First-principles data

Formula & Space group & Method & Result \\
\hline
Sc$_{3}$TeSe$_{2}$ & Immm, No. 71 & r²SCAN & calculated band gap including spin-orbit coupling 0.00 eV \\
K$_{2}$AgCl$_{2}$F$_{2}$ & Cmce, No. 64 & r²SCAN & E(VB) − E(VB−1) in the spin channel of the valence-band maximum 0.00 eV \\
La$_{2}$B$_{8}$O$_{15}$ & P2/c, No. 13 & r²SCAN & elastic stiffness constant C$_{11}$ 323 GPa; elastic stiffness constant C$_{12}$ 107 GPa; elastic stiffness constant C$_{13}$ 145 GPa; elastic stiffness constant C$_{22}$ 400 GPa; elastic stiffness constant C$_{23}$ 72.5 GPa; elastic stiffness constant C$_{33}$ 333 GPa \\
Mg6PdZn5 & P2/m & r²SCAN & elastic stiffness constant C$_{46}$ -0.5 GPa \\
Cs$_{2}$SrPbBr$_{6}$ & P4/mmm, No. 123 & r2SCAN+rVV10 & Sr quadrupolar coupling magnitude 6.31 MHz; highest NQR transition frequency for Sr 1.05 MHz; principal component of the electric field gradient at the lead site 2.59 ×10²¹ V/m²; asymmetry parameter of the electric field gradient at Pb 0.00 \\
Au$_{9}$ZnIn$_{2}$ & P$\bar{1}$, No. 2 & r²SCAN & volume per atom 19 Å3/atom \\
SrNiGeN & P4/nmm, No. 129 & r²SCAN & compression modulus 104 GPa \\
Li$_{3}$Y$_{2}$PuS$_{6}$ & C2/m, No. 12 & r²SCAN & average Bader charge of Li 0.91 e; average Bader charge of Y 2.02 e; average Bader charge of Pu 1.81 e; average Bader charge of S -1.43 e \\
tetragonal Mn$_{2}$NiGa & - & r²SCAN & D$_{calc}$ 7.72 g/cm³ \\
Pd$_{7}$SnSb$_{2}$As$_{2}$ & I4/mmm, No. 139 & r²SCAN & formation energy per atom -0.4 eV/atom \\
Pd8AuSb2 & Cm & r²SCAN & principal component of the electric field gradient at the antimony site -6.22 ×10²¹ V/m²; asymmetry parameter of the electric field gradient at Sb 0.05; Sb quadrupolar coupling magnitude 81.6 MHz; highest NQR transition frequency for Sb 24.5 MHz \\
Ti3TaRu4 & I4/mmm & r²SCAN & real part of the relative permittivity at 633 nm 24; ε$_{2}$ at 633 nm 30 \\
BaAgGa$_{2}$Si & Imm2, No. 44 & r²SCAN & ω$_{p}$ 4.07 eV; √⟨v_F²⟩ 6.98 ×10⁵ m/s; product of resistivity and mean free path 21.5 ×10⁻¹⁶ Ω m²; minimum plasma energy ħω_p 3.29 eV; maximum plasma frequency 4.68 eV; ρλ along the most favorable axis 16.3 ×10⁻¹⁶ Ω m² \\
C$_{20}$H$_{20}$CdN$_{2}$O$_{8}$ & P$\bar{1}$, No. 2 & r2SCAN+rVV10 & volume per atom 9 Å3/atom \\
Sc$_{3}$NiRh$_{2}$Sn$_{3}$ & P$\bar{6}$2m, No. 189 & r²SCAN & elastic stiffness constant C$_{11}$ 219 GPa; elastic stiffness constant C$_{12}$ 92.2 GPa; elastic stiffness constant C$_{13}$ 95.2 GPa; elastic stiffness constant C$_{33}$ 146 GPa; elastic stiffness constant C$_{44}$ 71.3 GPa \\
lead zirconate titanate 50/50 & P4mm, No. 99 & r²SCAN & principal component of the electric field gradient at the zirconium site 7.04 ×10²¹ V/m²; asymmetry parameter of the electric field gradient at Zr 0.00; Zr quadrupolar coupling magnitude 30.0 MHz; highest NQR transition frequency for Zr 8.99 MHz; principal component of the electric field gradient at the titanium site -2.62 ×10²¹ V/m²; asymmetry parameter of the electric field gradient at Ti 0.00 \\